Computed values

formula, symmetry, system, method, "band gap Eg used in the calculation (HSE06 including spin–orbit interaction, overlap counted as negative) [eV]"
orthorhombic Cs2VSbO6, "Pnma, orthorhombic", "temperature: 900, bands: hse06, doping: 19", r2SCAN's bands fitted to HSE06's (with spin-orbit coupling), 4.44